tetragonal zirconium antimonide (Zr$_{2}$Sb) (space group P4/nmm) was studied in r²SCAN, where its mean atomic volume equals 22.6 A^3/atom.
cubic Ca-La-Au-Ga compound CaLaAuGa (space group F$\bar{4}$3m) was studied in HSE, where its mean atomic volume equals 25.9 A^3/atom.